r2SCAN meta-GGA gives MnNi6In in P4/mmm a lattice constant a of 3.642 Å, a lattice constant c of 7.207 Å, a density of 9.066 g/cm³, a mean distance to the nearest neighbour of 2.516 Å and a mean distance from In to its 12 nearest neighbours of 2.611 Å. r2SCAN meta-GGA gives a W substitutional on Zr (site 2 of 2) in Hf4Zr3N8 in C2/m, #12 (substitution level 1/6) a lattice constant a of 8.996 Å, a lattice constant b of 9.014 Å, a lattice constant c of 6.362 Å, a mean distance from the doped site to its 6 nearest neighbours of 2.223 Å and a change in volume per atom of -1.616 %.